At the r2SCAN+rVV10 level, pyrite-type ruthenium ditelluride (100) deposited on cubic strontium titanate (100) shows a work of separation of 0.437 J/m², a shortest interatomic distance across the interface of 2.98 Å and an interface dipole barrier of -0.175 eV.

At the r2SCAN+rVV10 level, hexagonal ruthenium(0001) deposited on orthorhombic silver metagermanate (010) (remark: this method failed a lab check: work of separation) shows a work of separation of 2.12 J/m².

According to r2SCAN+rVV10, the interface between silver(111) and TiO2-terminated strontium titanate (001) (remark: this method failed a lab check: a work of adhesion's change between two substrates) has a work of separation of 0.860 J/m², an adhesion energy W$_{ad}$ (capped at twice the metal's surface energy) of 0.863 J/m² and an angle of contact of 108 °.

According to r2SCAN+rVV10, hexagonal gallium nitride (0001)A deposited on cubic silicon(111), lattice match 4 has a work of separation of 3.42 J/m², a shortest interatomic distance across the interface of 1.71 Å and an interface dipole barrier of 0.965 eV.

At the r2SCAN+rVV10 level, cubic lanthanum tristannide (110) deposited on tetragonal Hf$_3$Ge$_2$(100) shows a work of separation of 2.48 J/m², a shortest interatomic distance across the interface of 2.64 Å and a contact potential across the interface of 0.801 eV.

According to r2SCAN+rVV10, cubic lanthanum nitride (100) deposited on orthorhombic Sr$_3$Sn$_2$O$_7$(100) has a work of separation of 0.644 J/m², a shortest interatomic distance across the interface of 2.55 Å and an interface dipole barrier of 0.782 eV.

At the r2SCAN+rVV10 level, tetragonal Ba$_2$OTe(001) deposited on scheelite-type zirconium germanate (001) shows a work of separation of 0.571 J/m², a shortest interatomic distance across the interface of 2.87 Å and an interface dipole barrier of -1.13 eV.

According to r2SCAN+rVV10, bcc lithium(110) deposited on CsCl-type thorium monotelluride (110), lattice match 3 has a work of separation of 1.19 J/m², a shortest interatomic distance across the interface of 2.82 Å and a contact potential across the interface of 0.799 eV.